Simulation summary

Sn2ZrO6 [Pbcn] | r²SCAN | modulus of elasticity in shear: 84 GPa | Young's modulus E: 219 GPa
Pt9Sc10 [I4/m], He interstitial defect (He_i) | r²SCAN | He–host binding energy for a single guest atom: -1.30 eV | V(host + one He atom) − V(host): 3.7 Å3 | change in total magnetic moment of the cell on adding one He atom: 0.00 μB
AlFe2W8 [I4/mmm], element: Fe | r2SCAN, contact part | Fermi contact hyperfine field at Fe: 16.6 T
AlYF6 [R-3] | r²SCAN | formation energy: -4.14 eV per atom
Ru13Ti8Ge7 [R3m] | r²SCAN | formation energy: -0.73 eV per atom
Sn2AuRh [Pmma] | r²SCAN | calculated energy band gap: 0.00 eV
Hf5Sc2O13 [P1] | HSE06 | V/N: 11.3 Å³ per atom
ordered SnTe0.5Se0.5 [R3m] | r2SCAN+rVV10 | formation energy: -0.36 eV per atom
1T-HfTe2 [P-3m1] | r2SCAN+rVV10 | exfoliation energy normalised by in-plane area: 20.1 meV/Å²
GaCd2NaTe4 [I-42m] | r2SCAN+rVV10 | density: 5.04 g/cc | cohesive energy E_c: 2.69 eV per atom
Ac3NaGeS3 [Pm-3m] | HSE06 | calculated energy band gap: 0.00 eV
CsGe2SiAsP2 [C2/m] | r2SCAN+rVV10 | formation energy: -0.29 eV per atom